Computed values

1. molybdenum adatom on the silicon-terminated (101) face of MoSi$_2$ in the C11b structure, bulk-terminated, minimum-surface-energy termination: RPBE (remark: the same calculation in r2SCAN missed its lab check on pure metals' adatoms; this ideal face wouldn't be stable in equilibrium; may not be converged with the cell's size) activation energy of diffusion, formation plus migration (along [010], stoichiometric crystal at 300 °C) 2.81 eV